Simulation summary

Formula  Space group  System  Method  N(E) within ~0.4 eV of EF [states/eV per atom]  Spin polarisation near the Fermi level [%]  Largest local magnetic moment (spin contribution) [μ_B]
hexagonal GeNi6Pt  P-6m2  neutral Pt-on-Ni antisite (Pt_Ni) (site 1 of 2), 24-atom cell  DFT-PBEsol  1.410  -18.45  0.310